Computed values

According to r²SCAN+rVV10, Bi2 La4 S9 in Pnma has a ρ_calc of 5.67 g/cm^3, a decomposition energy (negative if stable) of 13 meV atom⁻¹ and an E_coh of 5.15 eV atom⁻¹.